With r2SCAN+rVV10, we obtain for a surface Hf atom (bonded to 6 O, and to F of the adsorbate; 3.3 Å below the adsorbate-free surface's top heavy atom; one of 2 alike) beside reacted F2 (split into 2 × F (on Hf)) on a-HfO₂ (6.7 OH/nm²) (θ = 0.84 nm⁻²) (remark: one small patch, and a learned potential made the glass; other products may be lower) a Hf-O bond length (min) of 2.02 angstrom, a maximum Hf–O bond length of 2.25 angstrom and a r(Hf_surf–F_ads) of 2.14 angstrom.